Compound; Symmetry; Case; Functional; Result
barium uranium fluoride Ba2UF8; I4/mmm; -; r²SCAN+U shifted to the HSE06 gap; "optical absorption edge at 1 μm⁻¹ (direct transitions only) 6.45 eV; calculated absorption edge offset above E_g 2.92 eV; optical absorption edge at 10 μm⁻¹ (direct transitions only) 7.07 eV; coefficient of direct absorption for 589 nm light 0.00 per μm; η_max of an ideal 0.5 μm thick solar cell (direct transitions only) 0.0 %"
sodium thallium neptunium sulfide NaTl2NpS4; P2/m; 237Np Mössbauer spectroscopy; r²SCAN+rVV10; isomeric shift of Np referred to NpAl2 -17 mm/s